When interstitially incorporated H close to where the SiO<sub>2</sub> film meets the 4H-SiC(1-100) substrate (depth of 1.7 Å in amorphous SiO<sub>2</sub> from interface 1, 1 O neighbor(s) in charge state +1, 1 O neighbor(s) in charge state -1) is calculated with HSE (remark: one site in one model; its rebonding leaves an atom further out short of a bond; involves a charge that breaks a bond of the interface's own; the H stays a proton, with its electrons on the stack's own atoms), the net spin magnetic moment in charge state 0 is 1 μB, the nearest-neighbor distance of the H atom, to O, charge state 0 is 0.963 angstrom, the partial charge of the hydrogen atom from intrinsic atomic orbitals, charge state 0 is 0.39 e and the max. Hirshfeld spin per atom (C, q = 0) is 0.58 μB.